Computed values

PBEsol gives a (11-20)-cut slab of NbPtCu (ca. 9 Å thick, outermost copper exchanged for lithium) a vacuum work function of 4.34 eV.
PBEsol predicts that the (001) surface of Mn5Co6Si (space group Immm) (17.8 Å film) has a vacuum work function of 4.89 eV.